Simulation summary

c-BN, cobalt incorporated on the boron sublattice, charge 0, spin 1, about Cs symmetry, nucleus: B with 4 N at 1.55 to 1.58 Å, 2.59 Å from the atom with the most spin, mean of 2 alike; r²SCAN on HSE06 geometries; boron-11 quadrupole coupling constant (QCC) -0.21 MHz; N↑ − N↓ in the atom's Voronoi cell 0.004 electrons